- MgMn3TiO8 [Cm]: r2SCAN+U shifted to the HSE06 gap zero-frequency electronic refractive index 2.17, optical dielectric constant 4.70, refractive index at 589 nm 2.28, long-wavelength birefringence 0.200, optical birefringence at 589 nm 0.213, direct optical absorption onset E_onset at 1 μm⁻¹ 2.69 eV
- Sr₂TiIrO₆ (strontium titanium iridium oxide) [Fm3̄m]: r2SCAN meta-GGA Fermi-level DOS projected onto Sr 4d orbitals (per eV per Sr atom) 0.035, Fermi-level DOS projected onto Ti 3d orbitals (per eV per Ti atom) 0.046, Fermi-level DOS projected onto Ir 5d orbitals (per eV per Ir atom) 1.49, Fermi-level DOS projected onto O 2p orbitals (per eV per O atom) 0.18
- NbW₄Mo intermetallic [C2/m]: r2SCAN meta-GGA principal component of the electric field gradient at the niobium site 0.86 ×10²¹ V/m², niobium electric field gradient (EFG) asymmetry parameter 0.83, Nb quadrupolar coupling constant CQ (absolute value) 6.62 MHz, position of the highest-frequency peak in the niobium NQR spectrum 1.04 MHz, principal component of the electric field gradient at the molybdenum site 2.21 ×10²¹ V/m², molybdenum electric field gradient (EFG) asymmetry parameter 0.27
- Ba(PF₆)F [P1̄]: r2SCAN meta-GGA C24 -4.7 GPa, C25 -0.8 GPa, C26 2.6 GPa, C34 -2.9 GPa, C35 -5.4 GPa, C36 1.2 GPa
- NdGa3(BO3)4 [R32]: r2SCAN meta-GGA mean Nd Bader volume 16.0 Å3, mean Ga Bader volume 6.9 Å3, mean B Bader volume 1.4 Å3, mean O Bader volume 12.8 Å3
- La3AlVS7 [P63]: r2SCAN meta-GGA electron density-of-states effective mass 8.4 mₑ, conduction band effective density of states Nc at 300 K 6.1e+20 per cm³, energy separation to the next conduction band of the same spin 0.00 eV, mh* 2.8 mₑ, valence band DOS mass 5.0 mₑ, effective valence band density of states (300 K) 2.8e+20 per cm³
- Y₂IrGe₂ (yttrium iridium germanide) [C2/m]: r2SCAN meta-GGA Fermi-level DOS projected onto Y 4d orbitals (per eV per Y atom) 0.47, Fermi-level DOS projected onto Ir 5d orbitals (per eV per Ir atom) 0.39, Fermi-level DOS projected onto Ge 4s orbitals (per eV per Ge atom) 0.014, Fermi-level DOS projected onto Ge 4p orbitals (per eV per Ge atom) 0.22
- SrCd₂CoF₈ (strontium cadmium cobalt fluoride) [P2/m]: r2SCAN+U shortest Co–F bond length 2.15 Å, shortest Cd–F bond length 2.28 Å, shortest Sr–F bond length 2.40 Å